DFT results

Formula  System  Theory  Remark  Result
amorphous WO3 with 4.1 OH per nm² (a model of tungsten's native oxide)  reaction OH* + EtOH → OEt* + H2O (EtOH = ethanol), 1.46 nm² cell  r2SCAN+rVV10  one patch of a glass that a learned potential made  net Bader charge of the reacting W atom at the TS 3.07 e; net Bader charge of the reacting H atom at the TS 0.64 e
bare W(110) slab  reaction Ru(tmm)(CO)3 → C7H5O3Ru* + H* (by C-H scission; Ru(tmm)(CO)3 = tricarbonyl(trimethylenemethane)ruthenium) at a full inhibitor layer of butylphosphonic acid (bound by BuPO3H2 → PC4H10O3* + ½ H2; 5.4 per nm²), less one molecule per cell,, 1.48 nm² cell  r2SCAN+rVV10  an unconfirmed saddle; the reference layer relaxed to a lower form  net Bader charge of the reacting W atom at the TS 0.45 e; net Bader charge of the reacting C atom at the TS -0.37 e; net Bader charge of the reacting H atom at the TS -0.24 e
α-cristobalite SiO2(101) with 4.9 single silanols per nm²  reaction O-WF5* + H → O-WF4* + HF (ligand's removal by a hydrogen atom; following O-H* + WF6 → O-WF5* + HF; the grafted W is bonded to one O of the surface), 1.63 nm² cell  r2SCAN+rVV10  charges from the smooth valence density  q_Bader(reacting W) at the TS 3.27 e; q_Bader(reacting F) at the TS -0.62 e; q_Bader(reacting H) at the TS 0.19 e
a-HfO2 (6.7 OH/nm²)  reaction O-H* + WCl5 → O-WCl4* + HCl, 1.19 nm² cell  r2SCAN+rVV10  one patch of a glass that a learned potential made; other bonds change too; the saddle may be that of another motion  net Bader charge of the reacting W atom at the TS 2.39 e; net Bader charge of the reacting Cl atom at the TS -0.34 e